Calculated properties

With harmonic transition-state theory on r2SCAN+rVV10//rev-vdW-DF2, we obtain for the reaction Al(CH3CH(CH2)CH3)3* + IrCl(CO)3* → Al(CH3CH(CH2)CH3)3Cl* + Ir(CO)3* on Al/Ir-terminated IrAl(110) (remark: the same calculation in rev-vdW-DF2 missed its lab check on barriers; a bond is so stretched that an adsorbate may be little more than its pieces; only an estimate, as no saddle converged) a log10 kb (s⁻¹ per site, unit coverages) at 300 °C of 7.2.
Calculations on an O atom (bonded to 1 In and 2 Ga; 2.89 Å from the defect) at an O vacancy (charge +2; the missing O was bonded to 3 In and 1 Zn; nearest metals In at 2.2 Å, In at 2.2 Å, In at 2.4 Å, Zn at 2.9 Å and In at 3.6 Å) in a-InGaZnO (In:Ga:Zn = 2:1:1) with DFT-r2SCAN (remark: such values missed their lab check; a learned potential made the glass; includes a lasting rearrangement of the glass) yield an electric quadrupole coupling constant C_Q of the O-17 nucleus of 4.78 MHz and an electric-field-gradient (EFG) asymmetry η of 0.15.
Calculations on the gas-phase dissociative electron attachment e⁻ + Si(SiMe3)Cl3 → SiCl3 + SiMe3⁻ with PBE0-D3(BJ)//ωB97X-D3(BJ) (remark: not checked against measurements) yield a 0 K thermochemical limit for the reaction of 2.76 eV.
With ωB97M-V/C-PCM//B3LYP-D4, we obtain for the aqueous-phase oxidation of Ga(OH)2(H2O)-AsH2 (a model cluster for GaAs) with H2O2 at the Ga-As bond (3 additional explicit water molecules, 1 M etchant, stepwise oxidation, alternative to the lowest pathway found) (remark: this method missed its lab check; probably too high, as this functional overestimates saddles with a long O-O bond; the metal has fewer neighbors than in many solids, so may react far more easily than its film; the metal may hold too few waters; ωB97M-V's barriers on metals are below measured ones) an activation free energy at 25 °C (largest rise from the reactants or any earlier minimum) of 125.1 kJ/mol.
Calculations on Pmmn Cu3Al(100) with a flat, clean surface (primitive surface cell, with the a axis shorter than b) with r2SCAN + Boltzmann transport (remark: this method missed its lab check on pure metals) yield a 1 − p, with p the Fuchs specularity parameter (0 for specular reflection) of 0.115, an excess resistivity × film thickness per surface, thick-film limit, mean over current directions of 1.93 μΩ cm nm, a resistivity increase due to surface scattering times film thickness, per surface, for thick films carrying current along [001] of 1.53 μΩ cm nm, a resistivity increase due to surface scattering times film thickness, per surface, for thick films carrying current along [010] of 2.32 μΩ cm nm, a diffuse scattering fraction 1 - p before relaxation (0 for specular scattering) of 0.111 and a resistivity increase due to surface scattering times film thickness, per surface, for thick films with specularity set to zero of 16.73 μΩ cm nm.
With scalar-relativistic CCSD(T), we obtain for an isolated pair of neutral Pd and Ag atoms (lowest electronic state found, relative to the separate atoms) (remark: not checked against measurements) a potential energy of interaction with the atoms 1 Å apart of 229.3 eV, a potential energy of interaction with the atoms 1.1 Å apart of 148.5 eV, a potential energy of interaction with the atoms 1.2 Å apart of 97.52 eV, a potential energy of interaction with the atoms 1.3 Å apart of 63.04 eV, a potential energy of interaction with the atoms 1.5 Å apart of 26.12 eV and a potential energy of interaction with the atoms 1.6 Å apart of 16.43 eV.
With ωB97X-D3(BJ), we obtain for the reactant complex of the gas-phase abstraction Rh(cod)Cp + OH → Rh(cyclo[CH2CH2CHCHCH2CHCHCH])Cp + H2O (doublet; cod: 1,5-cyclooctadiene) a r_C–H (bond cleaved in the reaction) of 1.10 angstrom, a MBO(C–H) for the bond broken during the reaction of 0.91, an O-H bond distance (bond that forms during the reaction) of 2.49 angstrom and a Mayer bond index of the O-H bond that the reaction creates of 0.03.
Calculations on gaseous PO2 (name: phosphorus dioxide) with ωB97X-D3(BJ) yield a harmonic vibrational frequency of mode 1 of 3 (ascending order) of 402 cm^-1, a harmonic vibrational frequency of mode 2 of 3 (ascending order) of 1123 cm^-1 and a harmonic vibrational frequency of mode 3 of 3 (ascending order) of 1381 cm^-1.